Calculations on substitutional fluorine on the oxygen site (F_O) in HfO2 (No. 29) (3-fold Hf-coordinated O site, mean distance 2.10 Å, total magnetic moment 0 μB for q = +1 and 1 μB for q = 0) with DFT (r2SCAN) (remark: one charge is never the lowest (negative U)) yield a total mass-weighted distortion ΔQ (+1/0) of 2.65 amu^½ Å and a max. atomic displacement, +1/0 of 0.22 Å. With DFT (r2SCAN), we obtain for substitutional platinum on the silicon site (Pt_Si) in quartz (SiO2) (No. 154) (overall spin moment 2 μB when the defect charge is 0, 1 μB when it is -1) a total mass-weighted distortion ΔQ (0/-1) of 5.61 amu^½ Å and a max. atomic displacement, 0/-1 of 0.79 Å.